monoclinic HfO2 [#14], O-Ti pair (O_i–Ti_Hf), -1 charge state, S = 1/2, symmetry close to C1 by PBEsol on HSE06 geometries (remark: this charge is never the stable one) => total hafnium spin population -0.02 electrons, total oxygen spin population 1.02 electrons, total titanium spin population 0.00 electrons